DFT-r2SCAN run on HfSi2 (space group Cmcm), brittle cleavage parallel to the (010) crystallographic plane, C49 structure, axes c < a < b, cut between atomic planes 1.55 Å apart, with Si outermost on both sides finished: rigid decohesion energy at an opening of 1.4 Å = 3.021 J/m², rigid decohesion energy at an opening of 1.9 Å = 3.457 J/m², rigid decohesion energy at an opening of 2.6 Å = 3.678 J/m², rigid decohesion energy at an opening of 3.6 Å = 3.776 J/m², unrelaxed W_sep at large separation = 3.818 J/m²
ωB97M-V/SMD//B3LYP-D4 with 12 explicit outer waters run on the aqueous half-reaction [RuF2(OH)3(H2O)]⁻ + H⁺ + e⁻ ⇌ [RuF2(OH)2(H2O)2]⁻ (remark: the method's mean absolute error on like measurements is 0.19 V) finished: E°_red (vs. SHE) = 0.94 V
rev-vdW-DF2//r2SCAN+rVV10 run on amorphous MoO3 with an OH density of 4.1 nm⁻², as a model of native Mo oxide, reaction O-H* + HfCl4 → O-HfCl3* + HCl at a full inhibitor layer of (dimethylamino)trimethylsilane (bound by SiMe3(NMe2) + H* → SiC3H9* + C2H7N; 2.7 per nm²), less one molecule per cell,, 1.46 nm² cell (remark: not checked against measurements; a surface atom is drawn up, over an unknown barrier; one patch of a glass that a learned potential made) finished: ΔE, separated reactants → adsorbed products = -0.46 eV, net reaction energy with reactants and products at infinite separation = -0.16 eV
rev-vdW-DF2//r2SCAN+rVV10 run on ZnEt2 adsorbed on GaN(0001), with OH on three in four of the top Ga atoms and H2O on the rest, coverage 0.95 per nm², intact (remark: not checked against measurements; the slab has an unscreened polarization field; the surface is metastable, as it has a lower form) finished: adsorbate binding energy Eb (more negative = stronger binding) = -0.28 eV